r²SCAN predicts that S diffusion along the coincidence interface of Rh(111) with N-terminated wurtzite AlN(000-1) (coincidence-site match of 4:3 surface cells, θ = 30°, AlN strain -0.1%, -0.1%) (remark: this method missed its lab check; an idealized interface) has a relative energy of substitutional S, referenced to the most stable S state there of 0.00 eV.
RPBE gives S diffusion along the (11-24)[1-100] symmetric tilt grain boundary in hcp Ru (remark: the same calculation in r2SCAN missed its lab check) a relative energy of substitutional S, referenced to the most stable S state there of 0.07 eV, a relative stability of the S_Ru–V_Ru pair (energy above the most stable S state there) of 1.07 eV and an E(S interstitial or interstitialcy) − E(most stable S state there) of 0.00 eV.
RPBE predicts that S diffusion along the coincidence interface of Rh(111) with Ti-terminated TiN(111) (matched at 16:13 surface cells, rotated by 13.9°, TiN strained by -0.4% and -0.4%) (remark: the same calculation in r2SCAN missed its lab check; an idealized interface) has a relative energy of substitutional S, referenced to the most stable S state there of 0.00 eV, a relative stability of the S_Rh–V_Rh pair (energy above the most stable S state there) of 0.56 eV and an E(S interstitial or interstitialcy) − E(most stable S state there) of 0.79 eV.